N vacancy near the interface of Si₃N₄ on polar Al₀.₂₅Ga₀.₇₅N surfaces, site 1.4 Å inside Al₀.₂₅Ga₀.₇₅N from interface 1, where the metal face (0001) of Al₀.₂₅Ga₀.₇₅N meets Si₃N₄, with 4 Ga nearest neighbours / HSE06 (remark: one site in one model; shallow levels aren't counted) / stable charge with the Fermi level at the VBM of Al0.25Ga0.75N: 3 e / stable charge with the Fermi level at the CBM of Al0.25Ga0.75N: -1 e
N_O near the Al₂O₃/Al₀.₂₅Ga₀.₇₅N(0001) interface, a-Al₂O₃/Al₀.₂₅Ga₀.₇₅N(0001) Ga-face, interface 1, 4.7 Å into the a-Al₂O₃, site bonded to 3 Al / HSE06 (remark: one site in one model; shallow levels aren't counted; includes a wider rearrangement of the stack) / stable charge with the Fermi level at the VBM of Al0.25Ga0.75N: 2 e / stable charge with the Fermi level at the CBM of Al0.25Ga0.75N: -1 e